RPBE//rev-vdW-DF2 run on cyclo[C(CH2CH3)(O)CHCCHCH] adsorbed on Rh(211) (remark: the same calculation in rev-vdW-DF2 missed its lab check) finished: formation energy taking CH₄(g), H₂O(g) and H₂(g) as reference states = 9.38 eV
rev-vdW-DF2 run on Ru(101̄5) with adsorbed CH₃CH₂CH₂ (remark: this method missed its lab check) finished: ΔE_f [CH₄(g)/H₂(g) reference] = 0.96 eV
r²SCAN run on N on O's site in amorphous InGaZnO4 of low density (5.53 g/cm³), at an O site originally bonded to Ga at 1.88 Å, Zn at 1.96 Å, Zn at 2.03 Å, Zn at 2.12 Å, Fermi level at the conduction band minimum, against ½N2 and ½O2 (remark: a learned potential made the glass; not checked against measurements, and a related check on crystals missed; one site in one model) finished: formation energy of the defect in the -1 charge state = 3.70 eV
rev-vdW-DF2 run on atomic C adsorbed on Ru/Si-terminated CsCl-type RuSi(110) (remark: this method missed its lab check) finished: ΔE_f [CH₄(g)/H₂(g) reference] = 2.18 eV
r²SCAN+rVV10//rev-vdW-DF2 run on c-[CH₂CHCHCHCHCH] adsorbed on Mo₅Si₃(110) with Si termination (remark: the same calculation in rev-vdW-DF2 missed its lab check) finished: ΔE_f [CH₄(g)/H₂(g) reference] = 6.16 eV
r²SCAN+rVV10//rev-vdW-DF2 run on adsorbed Mo(c-CCHCHCHCH)(CO)₂(NO) on Mo(110) (remark: the same calculation in rev-vdW-DF2 missed its lab check; a ligand is bound by another atom than usual; some starts fell apart, so it may be short-lived) finished: formation energy E_f with respect to solid molybdenum and gaseous CH₄, H₂O, NH₃ and H₂ = 7.12 eV
r²SCAN+rVV10//rev-vdW-DF2 run on Ta(CH3)2Cl2 adsorbed on Si-terminated TaSi2(10-12) (remark: the same calculation in rev-vdW-DF2 missed its lab check; the surface itself rearranges; some starts fell apart, so it may be short-lived) finished: E_f (vs. Ta(s), CH₄(g), HCl(g), H₂(g)) = -1.54 eV
HISS run on substitutional N at the O site in a-InGaZnO with In:Ga:Zn = 2:1:1, mean over sites, Fermi level at the conduction band minimum, against ½N₂ and ½O₂ (remark: a learned potential made the glass; not checked against measurements, and a related check on crystals missed; a single hole may be bound too weakly) finished: formation energy of the defect in the 0 charge state = 4.91 eV